amorphous SiO2 with 4.1 OH/nm², reaction O-H* + WF6 → O-WF5* + HF at a full inhibitor layer of bis(dimethylamino)dimethylsilane (bound by SiMe2(NMe2)2 + H* → SiC4H12N* + C2H7N; 2.1 per nm²), less one molecule per cell,, in-plane cell area 1.45 nm², pressure of the gas 10 Pa by transition-state theory on r²SCAN+rVV10 (remark: not checked against measurements; one patch of a glass that a learned potential made; the reference layer relaxed to a lower form; the slab has a lower form; with estimated vibrations) => base-10 logarithm of the per-site net rate in s⁻¹ at 250 °C, assuming no competing reactions -4.6, base-10 logarithm of the per-site net rate in s⁻¹ at 400 °C, assuming no competing reactions -3.7, base-10 logarithm of the per-site net rate in s⁻¹ at 550 °C, assuming no competing reactions -3.1
amorphous InGaZnO4 with a surface OH density of 6.9 nm⁻², reaction O-H* + SnMe4 → O-SnMe3* + CH4 (first ligand exchange), in-plane supercell area of 1.16 nm² by HSE06-D3(BJ)//r²SCAN+rVV10 (remark: one patch of a glass that a learned potential made) => slab LUMO energy relative to vacuum after the reaction step (any gaseous product removed) -3.32 eV